Task: estimate the r2SCAN result for Cs2HgB9Se9 [P-1].
Answer: electron mass 10° off the [1−11] direction 0.64 m₀, electron mass 18° off the [10−1] direction 0.76 m₀ and electron mass 12° off the [110] direction 1.0 m₀

Task: estimate the r2SCAN+rVV10 result for SnGe2Te2Se [Cmc21].
Answer: conduction-band effective mass along b 0.34 m₀, electron effective mass along [100] 0.39 m₀ and c-axis electron effective mass 2.2 m₀

Q: What does r2SCAN+rVV10 give for K3As2Br6Cl3 [P-3m1]?
A: The electron effective mass in the ab plane is 0.32 m₀ and the c-axis electron effective mass is 0.47 m₀.

Task: estimate the r2SCAN+rVV10 result for VS2 (vanadium disulfide) [Fmm2].
Answer: c-axis electron effective mass 1.0 m₀ and electron effective mass along [100] 1.5 m₀

Task: estimate the r2SCAN result for LiYSiO4 [P21/c].
Answer: electron mass 29° off the [101] direction 0.55 m₀, conduction-band effective mass along b 0.61 m₀ and electron mass 10° off the [10−1] direction 0.80 m₀

Q: What does r2SCAN+rVV10 give for SrOsCl6 [R-3m]?
A: The electron effective mass in the ab plane is 5.7 m₀ and the c-axis electron effective mass is 5.2 m₀.

Q: What does r2SCAN+U give for Na2CoGeO4 [Pmn21]?
A: The electron effective mass along [100] is 0.41 m₀, the conduction-band effective mass along b is 0.43 m₀ and the c-axis electron effective mass is 0.44 m₀.

Task: estimate the r2SCAN result for NaLiSiAs2 [C2/m].
Answer: conduction-band effective mass along b 0.085 m₀, electron effective mass along a direction 10° from [001] 0.36 m₀ and electron eff. mass (10° off the (100) normal) 0.76 m₀

Q: What does r2SCAN+rVV10 give for Ba3Ag2Te4 [C2/m]?
A: The conduction-band effective mass along b is 0.27 m₀, the effective mass of electrons at an angle of 5° to the crystallographic a axis is 0.82 m₀ and the electron effective mass at 5° from the normal to the ab plane is 1.8 m₀.

Task: estimate the r2SCAN+rVV10 result for CH6F6N3P [R-3m].
Answer: electron effective mass in the ab plane 0.68 m₀ and c-axis electron effective mass 1.0 m₀

Q: What does r2SCAN+rVV10 give for Ba6AuP3 [P21/m]?
A: The electron mass 9° off the [101] direction is 0.51 m₀, the conduction-band effective mass along b is 0.89 m₀ and the electron mass 12° off the [10−1] direction is 2.1 m₀.

Q: What does r2SCAN+U give for Mn2SnO4 (manganese orthostannate) [Imma]?
A: The electron effective mass along [100] is 0.28 m₀, the c-axis electron effective mass is 0.28 m₀ and the conduction-band effective mass along b is 0.31 m₀.